Calculated properties

Q: What does ωB97X-D3(BJ) give for the transition state of the gas-phase oxidative addition Ru(tmm)(CO)2 + NH3 → RuH(NH2)(tmm)(CO)2 (singlet path; tmm: trimethylenemethane)?
A: The imaginary frequency ν‡ (absolute value) is 547 cm-1, the length of the additional C-H bond between the two reactants is 1.92 angstrom, the Mayer bond order of the additional C–H bond between the two reactants is 0.14 and the total Hirshfeld charge of the reactant 1 fragment is 0.18 e.

Q: What does ωB97M(2) with measured sublimation enthalpies give for the reaction Ir(C2H4)2(acac)(g) + 1/2 chd(g) → Ir(s) + Hacac(g) + 1/2 C6H6(g) + 2 C2H4(g) (Hacac: acetylacetone (enol), acac: acetylacetonate, chd: 1,3-cyclohexadiene) (remark: the same calculation in ωB97M-V missed its lab check)?
A: The ΔH(298 K) of reaction is 0.08 eV.

Q: What does CCSD(T) with measured sublimation enthalpies give for the overall ALD reaction RuCl4(g) + 2 SiH4(g) → Ru(s) + 2 SiCl2(g) + 4 H2(g)?
A: The ΔH(298 K) of reaction is -2.99 eV.

Task: estimate the r2SCAN+rVV10 result for the reaction N-H* + MoO2(acac)2 → N-MoO2(acac)* + Hacac (MoO2(acac)2 = bis(acetylacetonato)dioxomolybdenum) at a full inhibitor layer of acetylacetone (enol) (bound by Hacac + NH2* → C5H7O2* + NH3; 3.4 per nm²), less one molecule per cell, on amorphous Si3N4 surface with 4.3 NH2 nm⁻² and 4.3 NH nm⁻² (simulation cell cross-section 1.16 nm²) (remark: one patch of a glass that a learned potential made; the slab has a lower form).
Answer: Bader charge on the reacting N atom in the transition state -1.63 e, Bader charge on the reacting H atom in the transition state 0.61 e, Bader charge on the reacting Mo atom in the transition state 2.69 e and Bader charge on the reacting O atom in the transition state -1.22 e

Q: What does one-shot HSE06 on r2SCAN+rVV10 orbitals and geometries give for the 10-cation-layer free-standing (11-20) slab of hexagonal wurtzite ZnO (P63mc) (H2O coverage of 1 per 29 Å² on each side) (remark: not checked against measurements; sensitive to the arrangement of H; the k-mesh can miss a band edge)?
A: The mean electron affinity χ of the two faces, referenced to the bulk conduction band minimum is 4.82 eV.

Task: estimate the r2SCAN meta-GGA result for a Zn atom (bonded to 4 O at 1.91 to 2.11 Å) in InGaZnO4 in the amorphous state (melt-quench model no. 2, without defects) (remark: such values missed their lab check; a learned potential made the glass).
Answer: ⁶⁷Zn quadrupole coupling C_Q (eQV_zz/h) -23.4 MHz and quadrupolar asymmetry parameter ηQ 0.81

Q: What does rev-vdW-DF2//r2SCAN+rVV10 give for the reaction PH3(g) + H* → PH2* + H2(g) (exchange with a surface group; the two bonds swap partners) at a surface Si atom on H-covered Si(110) (1.25 nm² cell) (remark: not checked against measurements)?
A: The energy barrier measured from the adsorbed state is 2.10 eV, the ETS relative to separated reactants is 1.95 eV, the reverse barrier from the adsorbed products is 2.19 eV and the overall reaction barrier, maximum energy rise from any state to a subsequent state, including product desorption is 2.10 eV.

Task: estimate the RPBE//rev-vdW-DF2 result for the reaction IrH(PF3)4* → Ir(PF3)4* + H* on Al/Ir-terminated IrAl(110) (remark: no saddle, as the path falls straight to the products; further bonds break past the saddle; the reactant is unbound in this method, so this means little).
Answer: maximum energy along the proposed reaction path, relative to the adsorbed reactant 0.83 eV

Task: estimate the r2SCAN meta-GGA result for about 10 Å of melt-quenched TiN sandwiched between fcc Ir(111) contacts (mean of 3 small samples, listed from the bottom up, close-packed rows parallel, the two leads aligned) (remark: this method missed its lab check; a learned potential made the glass; the film is partly ordered).
Answer: rigid work of separation at the weakest rigid cut 3.99 J m-2 and relaxed W_sep at the weakest rigid cut 3.12 J m-2

Q: What does r2SCAN + dilute-defect thermodynamics give for a Nb_i center in NbSi2 [P6_222] (remark: not checked against measurements)?
A: The low-temperature effective formation energy at exact stoichiometry is 5.89 eV.

Task: estimate the PBEsol ΔSCF on r2SCAN+rVV10 geometries result for an N atom (in C4H12N2Sn; bonded to 2 C and Sn; accepting an H bond from O) of the adsorbed product of the step O-Sn(NMe2)3* + H → O-Sn(NMe2)2* + HNMe2 (earlier: Sn(NMe2)4 binds at O-H and loses NMe2 as HNMe2) on α-cristobalite SiO2 (101) with silanol number αOH = 4.9 nm⁻² (single silanols) (surface coverage 0.61 nm⁻²) (remark: its lab check passed, but had no case like this; the product may have lower forms).
Answer: N 1s BE (vs. E_vac of the adsorbate-free surface, one-point calibration to experiment) 404.00 eV

Q: What does r2SCAN+rVV10 give for GaN (wurtzite), B content 8.33% of cation sites (Ga44B4N48 SQS (one configuration), (0001) film strained biaxially by -1%, homogeneous +P to -P or reverse switching through the layered hexagonal structure) (remark: this method missed its lab check; real films switch at far lower fields)?
A: The forward-switching intrinsic Ec, from the steepest gradient of the energy–polarization path is 41.6 MV/cm and the intrinsic coercive field from the maximum slope of the switching path, backward is 42.4 MV/cm.

Q: What does r2SCAN with a full core hole give for an O atom (neighbours Zn at 1.95 Å (which has 5 O), Zn at 1.96 Å (4 O), Zn at 2.07 Å (4 O), In at 2.20 Å (4 O); 3.38 Å from the defect) at an O vacancy (charge 0; the missing O was bonded to 2 In and 2 Zn; nearest metals Zn at 1.7 Å, In at 1.7 Å, In at 2.3 Å, Zn at 3.0 Å and Ga at 3.5 Å) in amorphous phase of In-Ga-Zn-O with 1:1:2 cation stoichiometry (remark: such values missed their lab check; a learned potential made the glass; the structure isn't a minimum in HSE06)?
A: The O K-edge absorption onset shift relative to the same atom without the defect is -0.02 eV and the defect-induced shift of the same atom's O K-edge absorption centroid is 0.13 eV.

Task: estimate the r2SCAN on HSE06 geometries result for a Fe_Si center in sinoite (Si2N2O) (charge 0, spin 2, about C1 symmetry, nucleus: N with 2 Si at 1.70 Å and 1 Fe at 1.88 Å, 1.88 Å from the atom with the most spin).
Answer: ¹⁴N nuclear quadrupole coupling constant -1.27 MHz and local spin population from Voronoi analysis 0.201 electrons

Q: What does LAK + Boltzmann transport with a constant mean free path give for ScNi2Si2 [I4/mmm] (at the r2SCAN equilibrium geometry) (remark: the same calculation in r2SCAN missed its lab check)?
A: The effective carrier density derived from the magnitude of the averaged Hall coefficient at 295 K is 10.5 ×10²² cm⁻³ and the Hall mobility at 295 K divided by the mean free path in nm is 0.651 cm²/Vs.

Task: estimate the DFT (PBEsol) result for Mn on the Al site at the Σ3 (111)[1-10] symmetric tilt grain boundary of CsCl-type NiAl (GB solute coverage = 1.76 atoms nm⁻²) (remark: not checked against measurements).
Answer: E_seg (best site, relative to the matching site in bulk NiAl, negative if bound) 0.00 eV

Task: estimate the r2SCAN meta-GGA result for the coincidence interface of Al(111) with Al-terminated α-Al2O3(0001) (matched at 3:1 surface cells, rotated by 30°, Al2O3 strained by 2.8% and 2.8%) (remark: not checked against measurements; an idealized interface).
Answer: work of cleaving inside the Al, leaving its interfacial layer attached 1.74 J m-2

Task: estimate the HSE06 on r2SCAN geometries result for Nb-substituted In2O3 (Ia-3, 3.12% of In atoms replaced, dopant density 9.5×10²⁰ cm⁻³) (uncharged dopants in a regular array, each next to 6 oxygen atoms, r2SCAN lattice as before doping, point symmetry 2 at the dopant, SOC ignored) (remark: not checked against measurements; another form is close in energy, and other methods may prefer it; its carriers just fill a band of the ordered array, and might be free in a random alloy).
Answer: root-mean-square matrix element for electron scattering by dopants, multiplied by the cell volume, at wavevector transfer 0.62 Å⁻¹ and 1.21 eV from the band edge 40 eV Å³

Task: estimate the r2SCAN on r2SCAN+rVV10 geometries result for an O atom (in C4O4W; bonded to C; one of 2 alike) of reacted W(CO)6 (split into C4O4W (on Al and Ru) and 2 × CO (on Ru)) on pristine RuAl(110) (surface coverage 1.00 nm⁻²) (remark: other products may be lower; a charge-transfer final state, so the main line may lie higher).
Answer: Bader charge on core-ionised O, counting the hole's positive charge -0.72 e and increase in the adsorbate's Bader electron population with the core hole (an overestimate of the charge transfer) 0.89

Q: What does transition-state theory on ωB97M-V//r2SCAN+rVV10 give for (tert-butyl)phosphine adsorbed on amorphous Al2O3 surface bearing 7.2 OH groups per nm² (A = 1.11 nm², P = 10 Pa) (remark: not checked against measurements; one patch of a glass that a learned potential made; the slab has a lower form)?
A: The log10(θ) at adsorption-desorption equilibrium for the intact molecule, 250 °C, reactions ignored is -4.8.

Q: What does ωB97M(2)//PBE0-D3(BJ) give for the gas-phase reaction RhCp(CO)(PF3) → RhCp(CO) + PF3 (remark: not checked against measurements; a ground state's spin is unsure)?
A: The bond dissociation enthalpy (BDE) at 298 K is 246.3 kJ/mol.

Q: What does HSE06 on r2SCAN geometries give for GaAs (F-43m) with 6.25% of the As atoms replaced by S (1.4×10²¹ cm⁻³) (neutral dopants in a periodic supercell, undoped r2SCAN lattice parameters, without SOC) (remark: not checked against measurements; the Fermi level is uncertain; the sampled k-points may miss some valleys)?
A: The εF − εc is 0.950 eV.

Task: estimate the RPBE//rev-vdW-DF2 result for the reaction Al(C2H5)3F* → Al(C2H5)3* + F* on Al/Rh-terminated RhAl(110) (remark: a bond is so stretched that an adsorbate may be little more than its pieces).
Answer: forward activation barrier from the adsorbed reactant 0.36 eV

Task: estimate the transition-state theory on HSE06-D3(BJ)//r2SCAN+rVV10 result for the reaction O-H* + Hf(NMe2)4 → O-Hf(NMe2)3* + HNMe2 (Hf(NMe2)4 = tetrakis(dimethylamido)hafnium) at a full inhibitor layer of hexanethiol (bound by HexSH + OH* → C6H13S* + H2O; 4.2 per nm²) on amorphous HfO2 with 6.7 OH per nm² (1.19 nm² cell, gas at 10 Pa) (remark: not checked against measurements; a higher saddle may lie on the way; from a constrained structure, not a true saddle; one patch of a glass that a learned potential made; the top may be a constrained point on the way into the layer; with estimated vibrations).
Answer: log10 of the net turnover frequency in s⁻¹ at 150 °C, neglecting competing reactions -32.8, log10 of the net turnover frequency in s⁻¹ at 250 °C, neglecting competing reactions -28.0 and log10 of the net turnover frequency in s⁻¹ at 350 °C, neglecting competing reactions -24.8

Task: estimate the harmonic transition-state theory on rev-vdW-DF2 result for SiH3SiH* → SiH3* + SiH* on Si-terminated Mo3Si(110) (remark: this method missed its lab check on barriers; an adsorbate has partly split).
Answer: log10 of the forward rate coefficient in s⁻¹ at 200 °C 8.2, log10 of the forward rate coefficient in s⁻¹ at 300 °C 9.0 and log10 of the forward rate coefficient in s⁻¹ at 400 °C 9.6

Q: What does transition-state theory on HSE06-D3(BJ)//r2SCAN+rVV10 give for tricarbonyl(trimethylenemethane)ruthenium adsorbed on a full inhibitor layer of butanal (bound by butanal + H* → C4H9O*; 3.0 per nm²), less one molecule per cell, on hydroxylated m-ZrO2(-111), bridging OH coverage 4.5 nm⁻² (A = 1.33 nm², P = 10 Pa) (remark: not checked against measurements; with estimated vibrations)?
A: The log10(θ) at adsorption-desorption equilibrium for the intact molecule, 250 °C, reactions ignored is -4.6.

Q: What does r2SCAN meta-GGA give for an O_C center in 4H-SiC (most stable geometry for each charge state) (remark: not checked against measurements)?
A: The (+/2+) double donor level above the valence band is 1.62 eV, the dε(+2/+1)/dP, referenced to the VBM is 16 meV/GPa and the pressure coefficient of the energy separation from the (+2/+1) level up to the CBM is -14 meV/GPa.

Task: estimate the r2SCAN meta-GGA result for F-decorated O vacancy near the interface of amorphous SiO2 on amorphous InGaZnO4 (d_int = 5.6 Å (in a-SiO2, from interface #1)) (remark: one site in one model; not checked against measurements).
Answer: F binding energy relative to interstitial F 3.8 Å into a-SiO2, positive if bound, EF at midgap of a-InGaZnO4 3.20 eV and Eb(F) referenced to F interstitial 3.8 Å inside a-SiO2, bound > 0, EF = EC of a-InGaZnO4 3.20 eV

Task: estimate the r2SCAN meta-GGA result for interstitial W in InAl7N8 [Cm] (an ordered alloy) (remark: the spin is unsure; a lower state may be missing).
Answer: unpaired electron count at charge +6 0.0, unpaired electron count at charge +5 1, unpaired electron count at charge +2 2, unpaired electron count at charge +1 1, unpaired electron count at charge 0 0.0 and on-site magnetic moment of W in the +5 charge state, integrated over the PAW sphere 0.65 μB

Task: estimate the PBE0-D3(BJ)//ωB97X-D3(BJ) result for the gas-phase reaction Ru(C2H5)Cp(CO) + Si(OH)(NH2)3 → RuH(OSi(NH2)3)(C2H5)Cp(CO) (second reactant: a molecular model of a silanol on nitride; surface modeled: silicon nitride) (remark: not checked against measurements; a species has a lower, rearranged form).
Answer: enthalpy of reaction at 298 K 52.1 kJ/mol

Q: What does r2SCAN+rVV10//rev-vdW-DF2 give for CHC(C)O adsorbed on Rh(211) already carrying 5.6 O adatoms per square nanometre (cell cross-section 1.07 nm^2) (remark: the same calculation in rev-vdW-DF2 missed its lab check on clean surfaces; the search may have missed a lower arrangement of the layer; the slab's lower magnetic state isn't used)?
A: The formation energy (gas-phase references: CH4, H2O, H2) is 4.72 eV and the adsorption energy penalty vs. the clean surface (positive = weaker binding) is 0.96 eV.

Task: estimate the harmonic transition-state theory on rev-vdW-DF2 result for splitting of chemisorbed CH3CHCH into adsorbed CH3CHC and a hydrogen adatom on Al-terminated θ-CuAl2(001) (remark: this method missed its lab check on barriers).
Answer: log10 of the forward rate coefficient in s⁻¹ at 200 °C 2.6, log10 of the forward rate coefficient in s⁻¹ at 300 °C 4.5, log10 of the forward rate coefficient in s⁻¹ at 400 °C 5.9 and common logarithm of the rate constant of the back reaction in s⁻¹ per site, at 300 °C and unit coverages 9.4